[DFT-HSE06] Sc2CI2 (space group R-3m) (remark: with a gap too narrow to bar tunnelling): drain-induced barrier lowering (DIBL) of the n-channel transistor = 96 mV/V, n-FET subthreshold swing = 76 mV per decade
[DFT-HSE06] Hg2NaO2I (space group P6222): drain-induced barrier lowering (DIBL) of the n-channel transistor = 51 mV/V, longitudinal electron mobility μ_n in the channel = 34.3 cm²/Vs, 1/τ_POP of channel electrons = 150.6 per ps, n-FET subthreshold swing = 70 mV per decade
[DFT-HSE06] UO2F2 (space group R-3m): drain-induced barrier lowering (DIBL) of the n-channel transistor = 45 mV/V, longitudinal electron mobility μ_n in the channel = 0.6 cm²/Vs, 1/τ_POP of channel electrons = 99.8 per ps, n-FET subthreshold swing = 73 mV per decade